## RuNiCuAl3 (space group Amm2)
DFT-HSE06 results
formation energy: -0.4 eV/atom

## Pb6SiO8 (space group F-43m), on the lattice of Sn6SiO8
DFT-r2SCAN results
onset of strong absorption (10 per μm): 3.355 eV
reflectance at 589 nm: 17.87 %
refractive index at 589 nm: 2.465
extinction coefficient at 589 nm: 0.000
refractive index at 193 nm: 1.551
extinction coefficient at 193 nm: 1.548